crystal  theory  log10 of the forward rate constant in s⁻¹ (200 °C)  log10 of the forward rate constant in s⁻¹ (300 °C)  log10 of the forward rate constant in s⁻¹ (400 °C)  log10 of the backward rate constant in s⁻¹ (300 °C, per site at unit coverages)
the reaction CH3CH2CH2CH* → CH3CH2CH2C* + H* on Rh(111)  harmonic transition-state theory on RPBE//rev-vdW-DF2  13.0  13.1  13.1  6.7